{"compound": "isolated slab with 8 metal-atom layers built from bulk ferroelectric Pca21 Hf0.5Zr0.5O2 in the (101) orientation", "system": "polar axis c, Hf and Zr in alternate planes, with 1 × (Cl⁻ added on the positive face and H⁺ added on the negative face) per 37 Å² cell", "method": "r2SCAN+rVV10", "remark": "not checked against measurements; the bare film is only metastable; sensitive to the arrangement of H", "ionization energy shift with respect to the bare film (referenced to the bulk band edge, average of both faces) [eV]": 0.11}